Calculated properties

Formula; Space group; Method; Result
PuIBrCl; Imm2; r²SCAN+rVV10; "mean atoms-in-molecules (AIM) charge on Pu 1.92 e; mean atoms-in-molecules (AIM) charge on I -0.56 e; mean atoms-in-molecules (AIM) charge on Br -0.64 e; mean atoms-in-molecules (AIM) charge on Cl -0.71 e"
monoclinic La4SiAsS2; P2/m; r²SCAN+rVV10; "mean atoms-in-molecules (AIM) charge on La 1.62 e; mean atoms-in-molecules (AIM) charge on Si -1.85 e; mean atoms-in-molecules (AIM) charge on As -1.73 e; mean atoms-in-molecules (AIM) charge on S -1.46 e"
triclinic Tl2BeSnF6; P1; r2SCAN; "mean atoms-in-molecules (AIM) charge on Tl 0.86 e; mean atoms-in-molecules (AIM) charge on Be 1.78 e; mean atoms-in-molecules (AIM) charge on Sn 1.60 e; mean atoms-in-molecules (AIM) charge on F -0.85 e"
cubic Au3TaTe4; P-43m; r²SCAN+rVV10; "mean atoms-in-molecules (AIM) charge on Au -0.40 e; mean atoms-in-molecules (AIM) charge on Ta 1.45 e; mean atoms-in-molecules (AIM) charge on Te -0.07 e"
Cs2Hg3Br8; C2/m; r²SCAN+rVV10; "mean atoms-in-molecules (AIM) charge on Cs 0.86 e; mean atoms-in-molecules (AIM) charge on Hg 0.72 e; mean atoms-in-molecules (AIM) charge on Br -0.48 e"
rhombohedral Sc2MgHf; R3m; r2SCAN; "mean atoms-in-molecules (AIM) charge on Sc 0.85 e; mean atoms-in-molecules (AIM) charge on Mg -0.36 e; mean atoms-in-molecules (AIM) charge on Hf -1.33 e"
Sr3Pd20P6; Fm-3m; r2SCAN; "mean atoms-in-molecules (AIM) charge on Sr 1.37 e; mean atoms-in-molecules (AIM) charge on Pd -0.18 e; mean atoms-in-molecules (AIM) charge on P -0.10 e"
Nb6PdPt; I4/mmm; r2SCAN; "mean atoms-in-molecules (AIM) charge on Nb 0.45 e; mean atoms-in-molecules (AIM) charge on Pd -1.07 e; mean atoms-in-molecules (AIM) charge on Pt -1.65 e"